Computed values

Task: estimate the r2SCAN+rVV10 result for the reaction SbH3(g) → SbH2* + H* (dissociative adsorption; SbH2 goes to the Ge atom and H to the Sn atom) at neighbouring atoms of two dimers in one row (bare Ge and bare Sn) on clean Ge(001)-(2×1) (periodic surface cell, 2.56 nm²).
Answer: length of the new Sb-Ge bond in the product 2.65 Å and length of the new H-Sn bond in the product 1.72 Å